Simulation summary

Task: estimate the DFT-r2SCAN result for F8GeHg2 (space group C2/m).
Answer: heat of formation -2.09 eV per atom